DFT results

According to r2SCAN+rVV10, Lu-substituted wurtzite AlN (16.7% cation-site substitution) ((0001) film, in-plane biaxial strain +1%, a single quasi-random Al40Lu8N48 configuration) has a mean qB(Al) of 2.49 e, a mean qB(Lu) of 1.94 e and a mean qB(N) of -2.40 e.
At the r2SCAN+rVV10 level, zinc blende AlN with Mg on 16.7% of the cation sites and Hf on 16.7% of the cation sites (stress-free, one quasi-random Al32Mg8Hf8N48 cell) shows a mean qB(Al) of 2.48 e, a mean qB(Hf) of 2.29 e, a mean qB(Mg) of 1.69 e and a mean qB(N) of -2.32 e.
According to r2SCAN+rVV10, boron-doped AlN, hexagonal BN-like polymorph with planarity enforced, 4.17% cation-site doping (on a wurtzite-phase (0001) template at -1% epitaxial strain, single quasirandom Al46B2N48 supercell) has a mean qB(Al) of 2.52 e, a mean qB(B) of 2.32 e and a mean qB(N) of -2.52 e.
According to r2SCAN+rVV10, Y-substituted wurtzite Al0.67Sc0.33N (8.33% cation-site substitution) (σ = 0, single SQS configuration, Al28Sc16Y4N48) has a mean qB(Al) of 2.49 e, a mean qB(Sc) of 1.88 e, a mean qB(Y) of 1.96 e and a mean qB(N) of -2.24 e.
According to r2SCAN+rVV10, Ca and Ti co-doped wurtzite AlN (8.33% and 8.33% of cation sites, respectively) ((0001) film, in-plane biaxial strain +1%, a single quasi-random Al40Ca4Ti4N48 configuration) has a mean qB(Al) of 2.49 e, a mean qB(Ca) of 1.43 e, a mean qB(Ti) of 2.05 e and a mean qB(N) of -2.37 e.
According to r2SCAN+rVV10, Li and Hf co-doped wurtzite AlN (12.5% and 25% of cation sites, respectively) (σ = 0, single SQS configuration, Al30Hf12Li6N48) has a mean qB(Al) of 2.49 e, a mean qB(Li) of 0.88 e, a mean qB(Hf) of 2.32 e and a mean qB(N) of -2.25 e.
According to r2SCAN+rVV10, zinc blende AlN co-doped with 25% Mg and 25% Hf on the cation sites (σ = 0, single SQS configuration, Al24Mg12Hf12N48) has a mean qB(Al) of 2.48 e, a mean qB(Hf) of 2.28 e, a mean qB(Mg) of 1.69 e and a mean qB(N) of -2.23 e.
At the r2SCAN+rVV10 level, rs-AlN with 12.5 cation% Ca and 12.5 cation% Zr (σ = 0, single SQS configuration, Al36Ca6Zr6N48) shows a mean qB(Al) of 2.52 e, a mean qB(Zr) of 2.35 e, a mean qB(Ca) of 1.39 e and a mean qB(N) of -2.35 e.
At the r2SCAN+rVV10 level, Sr and Ti co-doped wurtzite AlN (12.5% and 12.5% of cation sites, respectively) (σ = 0, single SQS configuration, Al36Sr6Ti6N48) shows a mean qB(Al) of 2.49 e, a mean qB(Ti) of 2.02 e, a mean qB(Sr) of 1.41 e and a mean qB(N) of -2.29 e.
According to r2SCAN+rVV10, B-substituted wurtzite AlN (8.33% cation-site substitution) ((0001) film, in-plane biaxial strain +3%, a single quasi-random Al44B4N48 configuration) has a mean qB(Al) of 2.50 e, a mean qB(B) of 2.16 e and a mean qB(N) of -2.47 e.
According to r2SCAN+rVV10, Si,C-codoped wurtzite Al0.75Sc0.25N with 8.33% of the cation sites occupied by Si and 8.33% of the anion sites by C (σ = 0, single SQS configuration, Al32Sc12Si4C4N44) has a mean qB(Al) of 2.49 e, a mean qB(Si) of 3.03 e, a mean qB(Sc) of 1.89 e, a mean qB(N) of -2.33 e and a mean qB(C) of -2.99 e.
According to r2SCAN+rVV10, Al-substituted Pbca HfO2 (antipolar orthorhombic), Al/(all cations) = 6.25%, compensating O vacancy site fraction = 1.56% (Hf30Al2O63 SQS supercell, one configuration, matched to the polar phase's (001) plane at +1% biaxial strain, own lowest-energy orientation) has a mean qB(Al) of 2.60 e, a mean qB(Hf) of 2.73 e and a mean qB(O) of -1.38 e.
At the r2SCAN+rVV10 level, zinc blende Al0.75Sc0.25N with Ge on 18.8% of the cation sites and compensating vacancies on 6.25% of the cation sites (stress-free, one quasi-random Al24Sc12Ge9N48 cell) shows a mean qB(Al) of 2.49 e, a mean qB(Sc) of 1.89 e, a mean qB(Ge) of 2.02 e and a mean qB(N) of -2.10 e.
At the r2SCAN+rVV10 level, zinc blende AlN with Zn on 4.17% of the cation sites and Si on 4.17% of the cation sites (stress-free, one quasi-random Al44Zn2Si2N48 cell) shows a mean qB(Al) of 2.49 e, a mean qB(Si) of 3.14 e, a mean qB(Zn) of 1.07 e and a mean qB(N) of -2.46 e.
According to r2SCAN+rVV10, Al0.67Sc0.33N with dual cation substitution by Mg (2.08%) and Ti (2.08%) in the layered-hexagonal (h-BN-type) phase, layers held planar (σ = 0, single SQS configuration, Al30Sc16TiMgN48) has a mean qB(Al) of 2.51 e, a mean qB(Sc) of 1.88 e, a mean qB(Mg) of 1.70 e, a mean qB(Ti) of 2.07 e and a mean qB(N) of -2.27 e.
According to r2SCAN+rVV10, wurtzite AlN with Gd on 33.3% of the cation sites ((0001) film at -1% biaxial strain, one quasi-random Al32Gd16N48 cell) has a mean qB(Al) of 2.48 e, a mean qB(Gd) of 1.85 e and a mean qB(N) of -2.27 e.